Simulation summary

Mo3Si (Pm-3n), free-standing 0.96 nm diameter [100] nanowire, 24 atoms per repeat, as Mo18Si6 by RPBE on rescaled r²SCAN geometries → maximum atomic magnetic moment 0.29 Bohr magnetons, lowest signed atom-resolved magnetic moment (positive along the largest moment) -0.04 Bohr magnetons, net magnetic moment per 24-atom cell (sum of atomic moments) 1.42 Bohr magnetons
Rh (#225), free-standing (110) nanofilm (thickness 1.21 nm), 9-atomic-layer slab, ordered N adsorption on the top side at a coverage of 9.8 × 10¹⁴ atoms/cm² by PBEsol on rescaled r²SCAN geometries (remark: functionals differ widely on its moments) → maximum atomic magnetic moment 0.00 Bohr magnetons
Co (#225), free-standing (111) nanofilm (thickness 3 nm), 15-atomic-layer-thick film by RPBE on rescaled PBEsol geometries → maximum atomic magnetic moment 1.77 Bohr magnetons, lowest signed atom-resolved magnetic moment (positive along the largest moment) 1.70 Bohr magnetons, net magnetic moment per 15-atom cell (sum of atomic moments) 25.68 Bohr magnetons
Fe (#229), brittle cleavage along a (100) sheet of Sb solutes occupying Fe lattice sites, 3.22 Sb atoms/nm² (1 per 4 primitive surface cells), charge-neutral supercell, cleaved between atomic layers 1.39 Å apart by PBEsol → largest magnetic moment on any atom after rigid separation by 2.2 Å 2.89 Bohr magnetons, maximum local magnetic moment at large rigid separation 2.87 Bohr magnetons